| Formula | Symmetry | Case | Functional | Remark | Result |
|---|---|---|---|---|---|
| hexagonal lanthanum(III) oxide | No. 164 | Y replacing La next to Hf replacing La, charge 0, spin 1/2, about C1 symmetry, nucleus: La with 7 O at 2.37 to 3.14 Å, with the most spin | DFT-HSE06 | the isotropic part lacks core polarization | isotropic HFCC for lanthanum-139 56.1 MHz; ¹³⁹La dipolar hyperfine term A_dip (A∥ = A_iso + 2A_dip) 7.73 MHz |
| 16-formula-unit rock-salt MgO supercell with 1 Hf_Mg and 1 V_Mg | - | stress-free I4/mmm structure, most stable ordering found, pseudocubic frame with a ≤ b ≤ c | r²SCAN+rVV10 | this method missed its lab check | wavenumber of the soft transverse optical phonon polarised along a 265 1/cm; soft-mode frequency along the b axis 265 1/cm; polar soft-mode frequency ω_SM along c 290 1/cm; soft-mode fraction of the ionic dielectric constant along a 0.15; fractional soft-mode contribution to ε_ion along b 0.15; soft-mode dielectric strength normalised to the sum over all polar phonons (E ∥ c) 0.41 |
| (111)-oriented germanium in which every top surface atom carries one H atom | - | etch step (*Ge)GeH2Cl → *GeCl + GeH2(g) (GeH2 leaving), simulation box with 1.25 nm² in-plane area | rev-vdW-DF2//r²SCAN+rVV10 | r2SCAN+rVV10 missed its lab check on desorption | reaction energy E_rxn with the separated products as the final state 2.04 eV |
| one Nb atom on free-standing monolayer 1H-WS2 with two neighbouring S vacancies in the upper face | - | where it lands from above, in a periodic sheet of 79 atoms | r²SCAN+rVV10 | - | HOMO energy relative to the vacuum level on the atom's side -4.92 eV; LUMO energy referenced to vacuum at the atom-bearing face -4.40 eV |
| (000-1) face of 4H-SiC terminated by hydrogen | - | reaction NH2(g) + H* → NH3(g) (abstraction by a radical) at a surface C atom, simulation box cross-sectional area: 0.98 nm2 | r²SCAN+rVV10 | its k-points omit Γ, so the gap may be too wide | position of the reacted slab's lowest empty electronic state relative to E_vac after release of any product gas -2.99 eV |
| amorphous indium zinc oxide with an atomic In:Zn ratio of 5:1 | - | O atom (bonded to 2 In and 1 Zn at 1.92 to 2.20 Å), defect-free, melt-quenched sample 3 | DFT-r2SCAN | such values missed their lab check; a learned potential made the glass | ¹⁷O quadrupole coupling C_Q (eQV_zz/h) 2.89 MHz; quadrupolar asymmetry 0.60 |
| gaseous Zn(SiCl3)Cl | - | name: chloro(trichlorosilyl)zinc | binary-encounter-Bethe (BEB) theory on G0W0 levels//ωB97X-D3(BJ) | not checked against measurements | Maxwellian-averaged ionization rate coefficient at an electron temperature of 2 eV 3.3e-16 m³/s; Maxwellian-averaged ionization rate coefficient at an electron temperature of 3 eV 3.3e-15 m³/s; Maxwellian-averaged ionization rate coefficient at an electron temperature of 5 eV 2.4e-14 m³/s; Maxwellian-averaged ionization rate coefficient at an electron temperature of 10 eV 1.3e-13 m³/s |
| the aqueous oxidation of the Si-H bond of Si(SiH3)2(OH)-H (a cluster model of silicon) by H2O2 with NH3 | - | 3 further explicit waters, etchant at 1 mol/L, its parts already together, multistep oxidation | ωB97M-V/SMD//B3LYP-D4 | this method missed its lab check; the change with temperature is unreliable | Δ‡G at 80 °C (greatest increase from the reactants or any preceding local minimum) 110.7 kJ mol⁻¹; log10(k_Eyring/s⁻¹) per bond at 80 °C with 1 mol/L pre-associated etchant -3.5 |
| monoclinic zirconium oxide | No. 14 | Ge replacing Zr next to Al replacing Zr, ground-state structure at each charge state q | DFT-HSE06 | not checked against measurements | relaxation volume of the defect with charge -1, electron chemical potential at the VBM -5.9 Å³; relaxation volume in charge state -1 with the Fermi level at the conduction band minimum -5.3 Å³; dE_f/dε_∥ ((001) biaxial strain, tension positive, charge state -1, E_F = E_VBM) 268 meV/%; linear coefficient of E_f(ε) for uniaxial stress in the [100] direction, ε > 0 in tension, charge state -1, ε_F at the VBM 25 meV/% |
| [Ba(C4H5O6)(H2O)8]⁺ cation in water | - | tricapped trigonal prismatic, singlet, ligand bound by 1 carboxyl O, protonated at alcohol O ×2 and carboxyl O; ligand, in any protonation state: L-tartrate | ωB97M-V/SMD//B3LYP-D4 with no outer waters | - | highest occupied orbital eigenvalue ε_H -9.969 eV; LUMO level (possibly a diffuse orbital) 0.267 eV; continuum solvation free energy ΔG_solv -423.3 kJ mol⁻¹; dipole moment relative to the centre of mass 25.01 D |
| α-cristobalite SiO2(101) slab bearing 4.9 single silanols (≡Si-OH) per square nanometer of surface | - | band of the bend of OH bonded to Si (mixed with the Si-O stretch of OH bonded to Si; motion of the slab's own bonds; the lower in wavenumber of 2 such; one mode per cell) at the reacting site before the step O-SiMe3* + SiCl4 → O-SiCl3* + SiMe3Cl (earlier: SiMe3(NMe2) binds at O-H and loses NMe2 as HNMe2), computational cell 1.6 nm² in area | r²SCAN+rVV10 | - | weight of the assigned motion in the band 39 % |
| the aqueous cleavage of the Si-O bond of Si(OSiH3)(OH)F-OSiH3 (a cluster model of SiO2) by HF2⁻ with NH4⁺ | - | 3 further explicit waters, etchant at 1 mol/L, its parts already together, an alternative to the lowest path found, associative path | ωB97M-V/C-PCM//B3LYP-D4 | this method missed its lab check | Δ‡G at 25 °C (greatest increase from the reactants or any preceding local minimum) 49.7 kJ mol⁻¹ |
| dissociation of adsorbed CH3OH into adsorbed CH3O and H on C6H6-precovered Mo(321) (1.2 C6H6 per nm²) | - | slab area 1.67 × 10⁻¹⁴ cm² per cell | r²SCAN+rVV10//rev-vdW-DF2 | the same calculation in rev-vdW-DF2 missed its lab check on clean surfaces' barriers | activation barrier relative to the adsorbed reactant 0.37 eV; reverse activation barrier from the separately adsorbed products 2.37 eV |
| CHC(C)CHCHC* dissociation into CHCCHCHC* and C* on the Al-terminated Ni2Al3(10-11) surface | - | - | harmonic transition-state theory on RPBE//rev-vdW-DF2 | - | log10 of the forward rate coefficient in s⁻¹ at 200 °C 0.4; log10 of the forward rate coefficient in s⁻¹ at 300 °C 2.6; log10 of the forward rate coefficient in s⁻¹ at 400 °C 4.1; log₁₀(k_−1/s⁻¹), reverse step, per site with θ = 1 for each reacting adsorbate, T = 300 °C -3.4 |
| amorphous hydrogenated silicon-rich nitride (SiN:H) with 13 atomic percent hydrogen (simulation cell Si52N56H16) | - | reaction Si-H + HCl → Si-Cl + H2 of one molecule with one Si-H bond, attacked site SiH_1N_2Si_1, representative 1.48 Å bond, leaving H bound to 1 Si | PBE0-D3(BJ) on r²SCAN+rVV10 geometries | the glass is a bond-switching model | theoretical E_g(Γ) before the molecule arrives 4.09 eV; theoretical reactant-state energy gap of the cell at the Gamma point (molecule alongside) 4.14 eV; theoretical HOMO–LUMO gap of the product cell at Γ 4.10 eV |
| In vacancy near the interface of In0.5Ga0.5As strained in-plane to the InP(001) lattice | - | 0.8 Å from interface 1 on the InP side, at a site with 2 As and 2 P nearest neighbours | DFT-HSE06 | one site in one model; one charge is only metastable; the defect moves or rebonds away from this site; not converged with the cell's size; this method missed its lab check; includes rebonding | offset ΔQ of the potential energy minima in the configuration coordinate diagram, +1/-2 18.2 amu^½ Å |